{"compound": "Cl6 In1 Tl1", "space_group": "#5", "system": "(111)-oriented surface", "method": "r2SCAN+rVV10", "surface energy σ [J/m²]": 0.2}
{"compound": "In2 Pt1", "space_group": "#140", "system": "(100)-oriented surface", "method": "GGA-PBE", "surface energy σ [J/m²]": 0.7}
{"compound": "Co1 O2 Rb1", "space_group": "#166", "system": "(011̄2)-oriented surface, spin polarisation off", "method": "r2SCAN+rVV10", "surface energy σ [J/m²]": 0.9}
{"compound": "B1 C1 La1 Ni1", "space_group": "#129", "system": "(001)-oriented surface, spin polarisation off", "method": "r²SCAN", "surface energy σ [J/m²]": 0.9}